RbKCd3O4 in Cm by r2SCAN → hole mass (along b) 1.5 m_e, hole mass (at 12° from a) 26 m_e
Ti2Nb2Rh in I4/mmm, #139 by r2SCAN → energy of formation -0.36 eV per atom
Ba2InPbP in P21/m by r2SCAN+rVV10 → reflectance (450 nm) 36 %, reflectance (550 nm) 38 %, reflectance (633 nm) 42 %, reflectance (650 nm) 42 %
NaScSiS4 in P2_1/m, #11 by r2SCAN → electron density of states mass 3.1 m_e, effective density of conduction states at 300 K 1.4e+20 per cm³, distance to the next conduction band 0.21 eV, hole mass 1.2 m_e, hole density of states mass 3.4 m_e, effective density of valence states at 300 K 1.6e+20 per cm³
In8Ga3Sn4 in P-4m2, #115 by r2SCAN → permittivity at 633 nm (ε1) -41, permittivity at 633 nm (ε2) 21
Nb3VC2P2 in P3m1 by r2SCAN → field gradient Vzz (V) 0.16 ×10²¹ V/m², field gradient's asymmetry (V) 0.00, quadrupole coupling size (V) 0.195 MHz, highest NQR line (V) 0.042 MHz
Ba2CrO4 in P2_1/m, #11 by HSE06 → calculated least direct gap 3.48 eV
Y3Sc2Al3 in Immm, #71 by r2SCAN → elastic constant (C11) 91.6 GPa, elastic constant (C12) 51.1 GPa, elastic constant (C13) 47.5 GPa, elastic constant (C22) 140 GPa, elastic constant (C23) 3.1 GPa, elastic constant (C33) 139 GPa